First-principles data

Task: estimate the r²SCAN+SOC result for Hf3W2 [R-3m].
Answer: ΔEf 0.07 eV atom⁻¹

Q: What does LAK give for CsK2Au3Bi2 [R-3m]?
A: The ΔEf is -0.52 eV atom⁻¹.

Q: What does HSE06 give for KCaIrH6 [F-43m]?
A: The ΔEf is -0.59 eV atom⁻¹.

Task: estimate the r²SCAN+D3(BJ) result for LiAgGeO3 [P2_12_12_1].
Answer: ΔEf -1.53 eV atom⁻¹

Q: What does HSE06 give for In2GaPAs2 [P3m1] (remark: doubtful: it includes the strain energy of another functional's geometry)?
A: The ΔEf is -0.37 eV atom⁻¹.

Task: estimate the PBEsol result for AgHgSc2Au4Si4 [Imm2].
Answer: ΔEf -0.39 eV atom⁻¹

Q: What does SOGGA give for BaLiCu2 [R3m] (remark: doubtful: it includes the strain energy of another functional's geometry)?
A: The ΔEf is 0.10 eV atom⁻¹.

Q: What does r²SCAN+D3(BJ) give for NbReSSe3 [P3m1]?
A: The ΔEf is -0.68 eV atom⁻¹.

Task: estimate the WC result for CsKPdCl4 [Pmmm] (remark: doubtful: it includes the strain energy of another functional's geometry).
Answer: ΔEf -1.43 eV atom⁻¹

Q: What does HSE06+D3(BJ) give for Sb2N4SeS3 [Cm]?
A: The ΔEf is -0.09 eV atom⁻¹.

Task: estimate the r2SCAN result for Sc3Ir2In [P4/mmm].
Answer: ΔEf -0.96 eV atom⁻¹

Task: estimate the PET-OMAD-S (machine-learned potential) result for CdHg3Zn2Se6 [Cm].
Answer: ΔEf -0.39 eV atom⁻¹